Calculated properties

* GdCoAl₂ in Cmmm, no. 65: DFT (PBEsol) volume 18.0 Å³ per atom
* ordered MgCuP₀.₅As₀.₅ in P6̄m2, no. 187: PET-MAD-S 1.6 (machine-learned potential) volume 16.2 Å³ per atom
* ordered NaSe₀.₅S₀.₅ in P6₃mc, no. 186, under biaxial strain of +1.6% in the (101̄0) plane: vdW-DF2 hole mass (harmonic mean over directions) 0.756 m_e
* C14H8CuAs6O2 in P-1, at 3 GPa: PBEsol+D3(BJ) calculated band gap 0.00 eV
* PbZn₂STe₂ in Imm2, no. 44: HSE06 hybrid DFT calculated band gap 1.49 eV
* La₂Pt₃ZnSn₄ in P4̄m2, no. 115, under biaxial strain of +3% in the (001) plane: r2SCAN meta-GGA lattice constant a 4.714 Å, lattice constant c 10.48 Å, density 10.01 g/cm³, mean distance to the nearest neighbour 2.815 Å, shortest distance from Sn to its first shell of neighbours 2.615 Å, longest distance from Sn to its first shell of neighbours 2.720 Å
* Ru4CoIr7 in C2: DFT (PBEsol) lattice constant a 8.858 Å, lattice constant b 8.023 Å, lattice constant c 4.632 Å, density 18.53 g/cm³, mean distance to the nearest neighbour 2.644 Å, β of the conventional cell 99.98 °
* Fe₃Au₈ in C2/m, no. 12, ISPIN = 1: mBEEF (remark: doubtful: it includes the strain energy of another functional's geometry) energy relative to the ferromagnetic start 1729 meV per Fe atom
* C15 CaPt₂: DFT-LDA density of states within about 0.2 eV of the Fermi level 0.712 states/eV per atom
* B₃Al₄As₆Sb in Imm2, no. 44: r2SCAN meta-GGA lattice constant a 3.755 Å, lattice constant b 3.765 Å, lattice constant c 38.62 Å, density 4.328 g/cm³, mean distance to the nearest neighbour 2.291 Å
* LaGa₂ in P6/mmm, no. 191, uniaxial strain ∥ [11̄00]: -2%: r2SCAN meta-GGA lattice constant a 4.234 Å, lattice constant c 4.516 Å, density 6.515 g/cm³, mean distance to the nearest neighbour 2.733 Å, shortest distance from Ga to its first shell of neighbours 2.443 Å, longest distance from Ga to its first shell of neighbours 2.468 Å [measured: unstrained LaGa2 (hexagonal, P6/mmm): a = 4.329 Å]
* HgGaCl4 in P-1: rev-vdW-DF2 lattice constant a 6.363 Å, lattice constant b 6.432 Å, lattice constant c 9.311 Å, density 4.225 g/cm³, mean distance to the nearest neighbour 2.260 Å